Computed values

According to DFT (r2SCAN), MgAl2Te4 in I-4 has a lattice thermal conductivity along a at 300 K by the Boltzmann equation in r2SCAN of 4.92 W/(m K), a lattice thermal conductivity along b at 300 K by the Boltzmann equation in r2SCAN of 4.92 W/(m K), a lattice thermal conductivity along c at 300 K by the Boltzmann equation in r2SCAN of 6.53 W/(m K), a free path beyond which half of the heat is carried at 300 K by the Boltzmann equation in r2SCAN of 82.2 nm, a mean lattice thermal conductivity with one isotope of each element at 300 K by the Boltzmann equation in r2SCAN of 5.64 W/(m K) and a share of the heat-carrying phonons' scattering that is by four-phonon collisions at 300 K by the Boltzmann equation in r2SCAN of 8.8 %. When Sc2SiO5 (C2/c) is measured, the thermal conductivity is 7.5 W/(m K) (monoclinic C2/c, single crystal, 303 K, undoped). At the DFT (r2SCAN) level, X2-scandium oxyorthosilicate shows a lattice thermal conductivity along a at 300 K by the Boltzmann equation in r2SCAN of 4.02 W/(m K), a lattice thermal conductivity along b at 300 K by the Boltzmann equation in r2SCAN of 3.39 W/(m K), a lattice thermal conductivity along c at 300 K by the Boltzmann equation in r2SCAN of 3.41 W/(m K), a free path beyond which half of the heat is carried at 300 K by the Boltzmann equation in r2SCAN of 21.0 nm, a mean lattice thermal conductivity with one isotope of each element at 300 K by the Boltzmann equation in r2SCAN of 3.57 W/(m K) and a share of the heat-carrying phonons' scattering that is by four-phonon collisions at 300 K by the Boltzmann equation in r2SCAN of 9.0 %.